First-principles data

hexagonal NiZnTa [P6_3/mmc] by DFT (r2SCAN) → formation energy -0.17 eV per atom
RhAlI6 [C2] by DFT (LDA) → formation energy -0.99 eV per atom
rhombohedral Ni3RhLu2 [R-3m] by r2SCAN-L (remark: doubtful: it includes the strain energy of another functional's geometry) → formation energy -0.55 eV per atom
trigonal Ba2SeH2 [P-3m1] by BEEF-vdW → formation energy -1.17 eV per atom
HfZr2S4Se2 [P-3m1] by HSE06+D3(BJ) → formation energy -1.76 eV per atom
orthorhombic AuNa2KS2 [Pnnm] by N12 → formation energy -0.78 eV per atom
orthorhombic AlCu2Pt [Pmm2] by PET-OMat-S (machine-learned potential) → formation energy -0.44 eV per atom
RbBa2SbO [P4/mmm] by MACE-MPA-0 (machine-learned potential) → formation energy -1.43 eV per atom
rhombohedral BaLi4As2 [R-3m] by SevenNet-0+D3(BJ) (machine-learned potential) → formation energy -0.88 eV per atom
orthorhombic ordered Sn0.5Si0.5O2 [Cmmm] by rMS-RPBEl → formation energy -1.85 eV per atom
tetragonal InZrLa2O [P4/mmm] by DFT (r2SCAN) → formation energy -1.41 eV per atom
tetragonal Cd2Al2Ba [I4/mmm] by hybrid DFT (HSE06) → formation energy -0.22 eV per atom
orthorhombic PbAg2SeTe2 [Cmc2_1] by PET-OMat-S (machine-learned potential) → formation energy -0.11 eV per atom
monoclinic PtMo [P2_1/m] by DFT (LDA) (remark: doubtful: it includes the strain energy of another functional's geometry) → formation energy -0.19 eV per atom
rhombohedral ordered In0.4Ga0.6As0.6Sb0.4 [R3m] by SOGGA → formation energy -0.11 eV per atom
rhombohedral InYS2 [R-3m] by PET-OMAD-S (machine-learned potential) → formation energy -1.44 eV per atom
hexagonal Co5Mo [P-62m] by DFT (r2SCAN) (remark: doubtful) → formation energy 0.15 eV per atom
BaMgAu2V2O8 [P-3] by DFT (r2SCAN) → formation energy -2.15 eV per atom
orthorhombic ordered LaTa0.5Nb1.5Ru2 [C222] by DFT (PBEsol) → formation energy -0.16 eV per atom
tetragonal BaNa2S2 [I4/mmm] by hybrid DFT (HSE06) → formation energy -1.47 eV per atom
rhombohedral AlGaO3 [R32] by DFT (r2SCAN) → formation energy -2.68 eV per atom
trigonal Al3As2P [P3m1] by PET-OMat-S+D3(BJ) (machine-learned potential) → formation energy -0.46 eV per atom
monoclinic TiRbKF4Cl2 [Cm] by r2SCAN+D3(BJ)-ATM → formation energy -3.06 eV per atom
tetragonal MnLa2O4 [I4/mmm] by hybrid DFT (HSE06) (remark: not the ground state) → formation energy -2.99 eV per atom
TaPdGe [P63mc] by PET-MAD-S 1.6 (machine-learned potential) → formation energy -0.24 eV per atom
Ba2FeO2F2 [I4/mmm] by r2SCAN-L (remark: doubtful: it includes the strain energy of another functional's geometry) → formation energy -2.86 eV per atom
Cd3In2GaSb3S3 [Cm] by BEEF-vdW (remark: doubtful: it includes the strain energy of another functional's geometry) → formation energy -0.36 eV per atom
rhombohedral ordered Mg0.75Zn0.25Se [R-3m] by MACE-MPA-0 (machine-learned potential) → formation energy -1.03 eV per atom
rhombohedral InKCs2Cl6 [R-3] by DFT (r2SCAN) → formation energy -2.00 eV per atom
monoclinic GaIn2Sc6S3 [C2/m] by DFT (PBEsol) → formation energy -1.26 eV per atom
tetragonal PtNb2Ti [P4_2/mmc] by rSCAN (remark: doubtful: it includes the strain energy of another functional's geometry) → formation energy -0.55 eV per atom
trigonal InCuPd4 [P3m1] by hybrid DFT (HSE06) (remark: doubtful: it includes the strain energy of another functional's geometry) → formation energy -0.04 eV per atom